MgCdSSe [No. 123] | HSEsol+SOC | computed band gap: 0.39 eV
Mg4La2PtAg (010) surface [No. 38], 4.4 Å thick film | r²SCAN | density of states within about 0.2 eV of the Fermi energy: 0.741 states/eV per atom
Zr5Sb3 [No. 193], neutral interstitial Sb, 48-atom host supercell, Sb-rich regime | LDA (remark: doubtful: it includes the strain energy of another functional's geometry) | defect formation energy: -2.40 eV
Ta5NbRh2 [No. 115], Ti-on-Nb substitution, 1 out of 4 | PBEsol | density of states within about 0.4 eV of the Fermi energy: 0.682 states/eV per atom
InGa4Al3N8 [No. 156] | sX-LDA | computed max. energy gap near EF: 1.843 eV | computed HOMO-LUMO gap: 1.843 eV
Rh2NiIn3 (10-10) surface [No. 164], 11.6 Å thick film | HSE06 (remark: doubtful: it includes the strain energy of another functional's geometry) | surface energy per unit area: 1.30 J m⁻²
MgGa5 [R32], neutral Ga vacancy (next to 10 Ga and 2 Mg), 24-atom cell, Ga-rich | PBEsol | defect formation energy: 0.45 eV
NbVO5 [No. 62], Zr-on-vanadium substitution, 1 out of 4 | vdW-DF-C09 (remark: doubtful: it includes the strain energy of another functional's geometry) | ΔE_sub: 0.60 eV
ZnV2O4 [No. 160], neutral O-site vacancy (site 2 of 4), 28-atom supercell | r²SCAN | average outward relaxation of the first-neighbor shell around the defect: -0.050 Å | maximum host-atom displacement: 0.068 Å
Sr5CaSe6 [P-62m] | r²SCAN | cell volume per atom: 30.3 Å3/atom
wolframite-type NiMoO4 [No. 13], Pt-on-Mo substitution, 1 out of 4 | MGGAC | total spin moment ms of the cell: 5.986 Bohr magnetons | largest single-site spin moment (m_max): 1.444 Bohr magnetons
In7GaSe5S3 [No. 6] | rVV10 (remark: without LO-TO splitting) | highest optical phonon frequency at Γ: 276 cm⁻¹
TaW (311) surface [No. 227], 3.9 Å thick film | HSE06 | computed band gap: 0.00 eV
ZrTiN (010) surface [No. 12], 9.5 Å thick film | HSEsol (remark: doubtful: it includes the strain energy of another functional's geometry) | surface energy per unit area: 2.50 J m⁻²
Ca6AuSb2 [P-62m], (10-10) surface, 21.3 Å film | r²SCAN | surface energy per unit area: 0.58 J m⁻²
Ti5Ge3 [P-31m], In substituting for Ge, 1 in 18 | HSE06 | density of states within about 0.4 eV of the Fermi energy: 0.432 states/eV per atom